An O atom (of a hydroxyl; neighbours Ga at 1.81 Å (which has 4 O), Ga at 2.06 Å (4 O); H at 0.981 Å; 0.98 Å from the defect) at interstitial H (charge -1; as a hydroxyl; nearest metals Ga at 2.4 Å, Ga at 2.5 Å, Ga at 2.7 Å, Ga at 2.8 Å and In at 3.2 Å) in amorphous In-Ga oxide (In:Ga = 1:2) was studied in r2SCAN meta-GGA (remark: such values missed their lab check; a learned potential made the glass; it may ionize in a larger cell; metals trap two of the electrons, and in HSE06 such forms are almost never as stable as charge +1), where its oxygen-17 quadrupolar coupling C_Q equals 6.85 MHz and its EFG asymmetry parameter η equals 0.75. Within LAK on r2SCAN geometries, an O atom (bonded to 3 In and 1 Ga; 3.08 Å from the defect) at an O vacancy with one H 2.3 Å away (charge -1; as H on metal; the missing O was bonded to 2 In and 2 Ga; the metals nearest to the vacant site are In at 1.8 Å, Ga at 2.2 Å, In at 2.4 Å, Ga at 2.4 Å and In at 2.8 Å) in amorphous mixed oxide of indium, gallium and zinc in the atomic proportions 3:2:1 (remark: such values missed their lab check; a learned potential made the glass; metals trap two of the electrons, and in HSE06 such forms are almost never as stable as charge +1) is found to have an oxygen-17 quadrupolar coupling C_Q of 1.97 MHz. An O atom (bonded to 2 In and 2 Ga at 1.82 to 2.53 Å) in amorphous In-Ga mixed oxide with a molar In-to-Ga ratio of 2:1 (melt-quench model no. 6, without defects) was studied in LAK on r2SCAN geometries (remark: such values missed their lab check; a learned potential made the glass), where its oxygen-17 quadrupolar coupling C_Q equals -2.98 MHz. An O atom (bonded to 1 In and 2 Zn at 1.87 to 2.09 Å) in amorphous In-Ga-Zn oxide (In:Ga:Zn = 1:1:2) (defect-free, quenched sample 8) was studied in r2SCAN with semicore states (remark: such values missed their lab check; a learned potential made the glass), where its oxygen-17 quadrupolar coupling C_Q equals 4.97 MHz. An O atom (neighbours Ga at 1.94 Å (which has 5 O), In at 2.04 Å (6 O), In at 2.09 Å (5 O); 2.55 Å from the defect) at interstitial H (charge -1; as H on metal; nearest metals In at 1.8 Å, In at 1.9 Å, In at 2.8 Å, Ga at 3.1 Å and In at 3.5 Å) in amorphous mixed oxide of indium, gallium and zinc in the atomic proportions 5:1:6 was studied in LAK on r2SCAN geometries (remark: such values missed their lab check; a learned potential made the glass; usually not the lowest form at this charge; includes a lasting rearrangement of the glass), where its oxygen-17 quadrupolar coupling C_Q equals 4.74 MHz and its EFG asymmetry parameter η equals 0.57. An O atom (bonded to 3 Ga; 3.80 Å from the defect) at an O vacancy (charge +2; the missing O was bonded to 3 Ga; nearest metals Ga at 2.0 Å, Ga at 2.2 Å, Ga at 2.6 Å, Ga at 3.1 Å and Ga at 3.4 Å) in amorphous Ga2O3 was studied in r2SCAN meta-GGA (remark: such values missed their lab check; a learned potential made the glass), where its oxygen-17 quadrupolar coupling C_Q equals 5.81 MHz and its EFG asymmetry parameter η equals 0.51. Within r2SCAN meta-GGA, an O atom (bonded to 1 Ga and 2 Zn; 2.35 Å from the defect) at interstitial H (charge +1; as a hydroxyl; nearest metals Ga at 2.5 Å, Zn at 2.6 Å, Zn at 2.7 Å, Ga at 2.8 Å and Zn at 3.0 Å) in amorphous Ga-Zn mixed oxide with a molar Ga-to-Zn ratio of 1:2 (remark: such values missed their lab check; a learned potential made the glass; includes a lasting rearrangement of the glass; the sign means little, as η is near 1) is found to have an oxygen-17 quadrupolar coupling C_Q of -3.92 MHz and an EFG asymmetry parameter η of 0.97. Within LAK on r2SCAN geometries, an O atom (bonded to 2 In and 2 Ga; to 1 In and 2 Ga without the defect; 4.00 Å from the defect) at interstitial H (charge +1; as a hydroxyl; nearest metals Ga at 2.5 Å, In at 2.7 Å, In at 2.7 Å, Ga at 2.8 Å and In at 3.1 Å) in amorphous In-Ga mixed oxide with a molar In-to-Ga ratio of 1:1 (remark: such values missed their lab check; a learned potential made the glass) is found to have an oxygen-17 quadrupolar coupling C_Q of 3.35 MHz. An O atom (bonded to 1 In, 1 Ga and 1 Zn; 3.12 Å from the defect) at interstitial H (charge -1; as H on metal; nearest metals Zn at 1.6 Å, Zn at 1.7 Å, Ga at 3.0 Å, Ga at 3.1 Å and Zn at 3.6 Å) in amorphous mixed oxide of indium, gallium and zinc in the atomic proportions 1:1:4 was studied in LAK on r2SCAN geometries (remark: such values missed their lab check; a learned potential made the glass; usually not the lowest form at this charge), where its oxygen-17 quadrupolar coupling C_Q equals 4.76 MHz. Within r2SCAN meta-GGA, an O atom (bonded to 4 In; 2.74 Å from the defect) at an O vacancy (charge 0; the missing O was bonded to 4 In; nearest metals In at 1.4 Å, In at 2.1 Å, In at 2.2 Å, In at 2.5 Å and In at 3.8 Å) in amorphous In-Ga-Zn oxide (In:Ga:Zn = 10:1:1) (remark: such values missed their lab check; a learned potential made the glass; it may ionize in a larger cell) is found to have an oxygen-17 quadrupolar coupling C_Q of 0.90 MHz and an EFG asymmetry parameter η of 0.36. An O atom (bonded to 3 Ga; 3.36 Å from the defect) at an O vacancy (charge +2; the missing O was bonded to 2 Ga and 1 Zn; nearest metals Ga at 1.8 Å, Zn at 2.3 Å, Ga at 2.4 Å, Ga at 3.1 Å and Ga at 3.1 Å) in amorphous Ga-Zn oxide (Ga:Zn = 2:1) was studied in r2SCAN meta-GGA (remark: such values missed their lab check; a learned potential made the glass), where its oxygen-17 quadrupolar coupling C_Q equals 4.85 MHz and its EFG asymmetry parameter η equals 0.21. Within r2SCAN meta-GGA, an O atom (neighbours Ga at 1.83 Å (which has 4 O), Zn at 1.91 Å (4 O), Zn at 1.97 Å (4 O); 3.27 Å from the defect) at an O vacancy holding one H (charge +1; as H on metal; the missing O was bonded to 1 In, 1 Ga and 1 Zn; nearest metals Ga at 1.7 Å, In at 2.3 Å, Zn at 2.4 Å, In at 3.3 Å and Zn at 3.3 Å) in amorphous mixed oxide of indium, gallium and zinc in the atomic proportions 2:1:2 (remark: such values missed their lab check; a learned potential made the glass) is found to have an oxygen-17 quadrupolar coupling C_Q of -4.26 MHz and an EFG asymmetry parameter η of 0.78.